At the r²SCAN+rVV10 level, Cm AlGa3N4(010) [wurtzite (11-20)] on Pnna BiTaO4(010) shows a W_sep of 1.32 J/m², a closest atomic contact across the interface of 1.86 Å and an interface dipole potential step ΔV of 2.19 eV. At the r²SCAN+rVV10 level, Mo (110) on a S-ended Ti2SC (0001) substrate shows a W_sep of 3.18 J/m², an effective work of adhesion min(W_sep, 2γ_metal) of 3.18 J/m², a Young contact angle θY of 93 deg and an interfacial spacing d of 1.91 Å. According to r²SCAN+rVV10, Au(111) on WB(110) (α-MoB structure) has a W_sep of 2.70 J/m² and an interfacial spacing d of 1.82 Å. According to r²SCAN+rVV10, a cubic HfIr3 (110)/cubic La2Hf2O7 (110) junction (remark: this method failed a lab check: work of separation) has a W_sep of 1.52 J/m². At the r²SCAN+rVV10 level, a rhombohedral NaHoS2 (0001)/orthorhombic Cu2CdSiSe4 (010) junction shows a W_sep of 0.32 J/m², a closest atomic contact across the interface of 3.01 Å and an interface dipole potential step ΔV of -0.90 eV. At the r²SCAN+rVV10 level, a hexagonal V2AlC (0001)/trigonal La2O3 (0001) junction (remark: this method failed a lab check: work of separation) shows a W_sep of 1.86 J/m². According to r²SCAN+rVV10, a tetragonal Ni3P (110)/cubic LaTe (100) junction has a W_sep of 1.85 J/m², a closest atomic contact across the interface of 2.47 Å and a ΔΦ (Ni3P relative to LaTe) of 2.04 eV. At the r²SCAN+rVV10 level, a monoclinic XeF4 (10-2)/orthorhombic LaYO3 (100) junction shows a W_sep of 1.88 J/m², a closest atomic contact across the interface of 1.94 Å and an interface dipole potential step ΔV of 1.62 eV. According to r²SCAN+rVV10, a monoclinic GeS2 (001)/cubic NaH (100) junction has a W_sep of 0.20 J/m², a closest atomic contact across the interface of 2.86 Å and an interface dipole potential step ΔV of 0.20 eV. According to r²SCAN+rVV10, I41/amd YSi2(001) on P4/mmm FeNi(001) has a W_sep of 3.97 J/m², a closest atomic contact across the interface of 2.15 Å and a ΔΦ (YSi2 relative to FeNi) of 0.00 eV. At the r²SCAN+rVV10 level, a two-layer MnCoTe4 slab (remark: this method failed a lab check: work of separation) shows a work of separation W_sep of 0.50 J/m². According to r²SCAN+rVV10, P-3m1 Ni2In3(01-11) on P4/nmm Ta2Se(001) has a W_sep of 0.70 J/m², a closest atomic contact across the interface of 2.47 Å and a ΔΦ (Ni2In3 relative to Ta2Se) of 0.56 eV.